DFT results

compound; symmetry; system; functional; remark; result
IrCuAl4; R-3m; Pt substituting for Ir, 1 in 4; PBEsol; doubtful: it includes the strain energy of another functional's geometry; substitution energy -0.56 eV
HfSe2; P21/c; (001) surface, 9.9 Å film; PBE; -; ionization potential 5.31 eV
L11 CoPt; -; (10-10)-oriented surface, 4.6 Å slab; PBEsol; -; "density of states within about 0.2 eV of the Fermi level 1.284 states/eV per atom; spin polarisation near the Fermi level -67.40 %; largest spin moment on one atom 2.006 μB"
diamond cubic Si; Fd-3m; (001)-oriented surface, 21.7 Å film with H-terminated surfaces; PBE; -; electron affinity 4.01 eV
Pd3Ga7; Im-3m; neutral Ga-on-Pd antisite, 40-atom cell, Ga-rich; SevenNet-l3i5 (machine-learned potential); -; formation energy -0.03 eV
Rh2Al9; -; (001) film, about 9 Å thick, with Ni for the outermost Al; PBEsol; doubtful; density of states within about 0.2 eV of the Fermi level 0.514 states/eV per atom
SnGeSb2Te2Se3; Cm; -; MACE-MPA-0 (machine-learned potential); -; "highest zone-centre vibration of the computed cell 181.0 cm⁻¹; energy of mixing from SnGeSb2Te5 and SnGeSb2Se5 in the Cm structure 7.671 meV/atom"
ilmenite-type MgSnO3; R-3; (0001) surface, 14.1 Å film; HSE06@PBE; -; electron affinity 2.85 eV